DFT (PBEsol) predicts that Cu4P3S4 [P-1] has a directionally averaged hole effective mass (harmonic mean) of 1.323 m0.

r2SCAN+SOC predicts that YAu [Cmcm] has a N(E) within ~0.2 eV of EF of 0.658 states/eV per atom and a Fermi velocity averaged over the Fermi surface of 3.548 10⁵ m/s.

DFT (r2SCAN) predicts that Pb2NiWO6 [C2/m] has a net spin moment of 0.20 Bohr magnetons per atom.

TASK gives Ni3Co3Ga2 [Pmmm] a N(E) within ~0.2 eV of EF of 0.828 states/eV per atom, a near-EF spin polarization of -66.49 % and a maximum local spin moment of 1.754 Bohr magnetons.

r2SCAN+rVV10 predicts that Al7P5As2 [R3m] (remark: doubtful: it includes the strain energy of another functional's geometry) has a heat of formation of -0.69 eV per atom.

WC predicts that CrMnPt4Al2 [P4/mmm] (remark: not the ground state) has a net spin moment of 0.93 Bohr magnetons per atom.

PET-OMat-S (machine-learned potential) predicts that PrPtPdAl [P63mc] has a C44 of 31.74 GPa, a Voigt-Reuss-Hill Poisson ratio ν_VRH of 0.339, a longitudinal acoustic velocity (polycrystalline average) of 3.909 km/s, a shear sound speed (polycrystalline) of 1.931 km/s and a Debye temperature from elastic constants of 235.6 K.

DFT (r2SCAN) gives Ti3MoCo2 [P-3m1] an atomic volume of 13.8 A^3/atom.

hybrid DFT (HSE06) predicts that La3LuSc2O9 [P3m1] (-3% biaxial strain in the (0001) plane) has a computed direct gap Eg,dir of 4.626 eV, an energy relative to the unstrained structure of 22.02 meV per atom and an average in-plane stress (σxx + σyy)/2 (tensile > 0) of -8.541 GPa.

MACE-MPA-0 (machine-learned potential) gives Ga2AlN2As [Imm2] (remark: doubtful: it relaxed to a cell whose proportions differ from the given one's by over 8%) a G_VRH of 43.50 GPa, a Young's modulus E in the Hill approximation of 113.7 GPa, a Voigt-Reuss-Hill Poisson ratio ν_VRH of 0.306, a Vickers hardness (empirical model) of 6.568 GPa, a longitudinal acoustic velocity (polycrystalline average) of 5.543 km/s and a shear sound speed (polycrystalline) of 2.928 km/s.

hybrid DFT (HSE06) predicts that KMnCl3 [Pm-3m] (at 1 GPa) has an electron effective mass of 0.34 m0.

SevenNet-0 (machine-learned potential) gives Lu2ZnSi [P4/mmm] a C44 of 24.41 GPa, a Voigt-Reuss-Hill Poisson ratio ν_VRH of 0.377, a longitudinal acoustic velocity (polycrystalline average) of 3.356 km/s, a shear sound speed (polycrystalline) of 1.494 km/s and a Debye temperature from elastic constants of 184.3 K.

DFT (PBEsol) predicts that BaBiSe2F [P4/nmm] (+1% uniaxial strain along [110]) has a computed bandgap energy of 0.54 eV.

DFT (r2SCAN) predicts that NiCr2TiO6 [R3] (remark: without LO-TO splitting) has a top zone-centre optical mode of 678 cm⁻¹.

HSE06+D3(BJ) predicts that C3Se8 [P-1] has a computed bandgap energy of 1.80 eV.

hybrid DFT (HSE06) gives CdZn2HgSe3Te [Cm] (Cm order with 67% unlike pairs) an a-axis length of 8.470 angstrom, a lattice parameter b of 8.533 angstrom, a unit-cell parameter c of 6.088 angstrom, a crystal density of 6.101 g/cc and an average distance from each atom to its closest neighbor of 2.557 angstrom.

LAK predicts that B11 TiAg [P4/nmm] has a N(E) within ~0.2 eV of EF of 0.372 states/eV per atom.

HSE06+D3 predicts that GeH3Cl [Cmc21] (at 4 GPa) has an a-axis length of 6.492 angstrom, a lattice parameter b of 5.128 angstrom, a unit-cell parameter c of 7.753 angstrom, a crystal density of 2.860 g/cc, an average distance from each atom to its closest neighbor of 1.646 angstrom and a shortest Ge nearest-neighbour distance of 1.504 angstrom.

rSCAN gives Zr2GeP3 [P-4m2] (remark: doubtful: it includes the strain energy of another functional's geometry) a heat of formation of -0.99 eV per atom.

PET-MAD-S 1.6 (machine-learned potential) gives Hf3TiC2S2 [P-3m1] (P-3m1 order with 5% unlike pairs) a ΔE relative to the P3m1 configuration of 3.250 meV per atom.

DFT (PBEsol) gives WPt7 [Fm-3m] a longitudinal acoustic velocity (polycrystalline average) of 4.426 km/s, a shear sound speed (polycrystalline) of 2.030 km/s and a Debye temperature from elastic constants of 275.9 K.

BEEF-vdW gives GeSn2Se2Te [Fmm2] (remark: doubtful: it includes the strain energy of another functional's geometry) a heat of formation of -0.28 eV per atom.

r2SCAN+D3(BJ)-ATM gives Ti4Pd3Au [Pm] a N(E) within ~0.2 eV of EF of 0.834 states/eV per atom, a near-EF spin polarization of 33.41 % and a maximum local spin moment of 0.888 Bohr magnetons.

LAK predicts that Ni8N [Fm-3m] (+1.5% uniaxial strain along [001]) has a net spin moment of 0.56 Bohr magnetons per atom.